Calculated properties

[LDA] Co₂NiPd [Pmm2] (remark: doubtful): MAE (positive for easy axis) = 0.098 meV atom⁻¹, magnetocrystalline anisotropy constant K (K > 0 for an easy axis) = 1.352 MJ/m³